First-principles data

With GGA-PBEsol, we obtain for a Cd(In) center in GaInPd2 [P4/mmm] (1/8 substitution) an energy of substitution of -0.04 eV.
With GGA-PBEsol, we obtain for a Ti(Zr) center in C2NZr6 [P-31m] (1/18 substitution) an energy of substitution of 0.16 eV.
Calculations on a Co(Pt) center in Al5Pt [I4/mcm] (1/4 substitution) with MACE-MPA-0 (machine-learned potential) yield an energy of substitution of 0.81 eV.
Calculations on a Sn(Mg) center in alpha-Mg3N2 (1/24 substitution) with r2SCAN+rVV10 yield an energy of substitution of 3.61 eV.
With HSE, we obtain for Cd substituting for Ga in Ca5PdGa2 [Fmmm] (1 in 8) (remark: doubtful: it relaxed to a cell whose proportions differ from the given one's by over 8%) an energy of substitution of 0.58 eV.
Calculations on a Zn(Pd) center (next to 4 Hf and 8 Pd) in AlHfPd6 [P4/mmm] (1/24 substitution) with HSE (remark: doubtful) yield an energy of substitution of 0.03 eV.
Calculations on a Ti(Cu) center in 3R β-CCuNS [R3m] (1/16 substitution) with MACE-MPA-0 (machine-learned potential) yield an energy of substitution of -0.59 eV.
With HSE, we obtain for Sn substituting for Bi in Sc2Zr2BiAs [I4mm] (1 in 5) an energy of substitution of -0.07 eV.
With PET-OMAD-S (machine-learned potential), we obtain for Hg substituting for Al in Ca4Zn2Al [R-3m] (1 in 4) an energy of substitution of -0.72 eV.
With r2SCAN+SOC, we obtain for a Ba(Sr) center in AuCIrSr2 [P4/mmm] (1/12 substitution) (remark: doubtful: it includes the strain energy of another functional's geometry) an energy of substitution of 0.21 eV.
Calculations on a P(Se) center (site 4 of 4) in MoNbS2Se2 [Pm] (1/8 substitution) with MACE-MPA-0 (machine-learned potential) (remark: doubtful: it includes the strain energy of another functional's geometry) yield an energy of substitution of 1.46 eV.
With r²SCAN, we obtain for a Cs(Rb) center in AuKRbSb [P2_1/m] (1/8 substitution) an energy of substitution of -0.04 eV.